reaction ZnCl2(OH2)⁺(g) → ZnCl(OH2)(g) + Cl⁺(g) by ωB97M-V//ωB97X-D3(BJ) (remark: not checked against measurements) -> energy change on dissociation at 0 K 7.17 eV
the gas-phase dissociation HfF2(OH)2⁺ → HfF2(OH) + OH⁺ by ωB97M-V//ωB97X-D3(BJ) (remark: not checked against measurements) -> energy change on dissociation at 0 K 7.30 eV
reaction ZrCl3⁺(g) → ZrCl2(g) + Cl⁺(g) by ωB97M-V//ωB97X-D3(BJ) (remark: not checked against measurements) -> energy change on dissociation at 0 K 10.37 eV
reaction SeO2Br2⁺(g) → SeOBr2⁺(g) + O(g) by ωB97M-V//ωB97X-D3(BJ) (remark: not checked against measurements; the ion is at best metastable) -> energy change on dissociation at 0 K 1.50 eV
reaction FeF2(CO)⁺(g) → FeF(CO)⁺(g) + F(g) by ωB97M-V//ωB97X-D3(BJ) (remark: not checked against measurements) -> energy change on dissociation at 0 K 2.85 eV
gas-phase reaction B(SiCl3)Cl2⁻ → B(SiCl3)Cl⁻ + Cl by ωB97M-V//ωB97X-D3(BJ) (remark: not checked against measurements; a ground state's spin is unsure) -> energy change on dissociation at 0 K 4.92 eV
gas-phase dissociation HSCH2CH2SH⁻ (in loosely held pieces) → CH2SH⁻ + CH2SH, parent molecule: 1,2-ethanedithiol by ωB97M-V//ωB97X-D3(BJ) (remark: not checked against measurements; the ion is at best metastable) -> energy change on dissociation at 0 K 2.44 eV
gas-phase dissociation HfH(vinyl)3⁻ (rearranged) → HfH(vinyl)2 + C2H3⁻ by ωB97M-V//ωB97X-D3(BJ) (remark: not checked against measurements) -> energy change on dissociation at 0 K 3.33 eV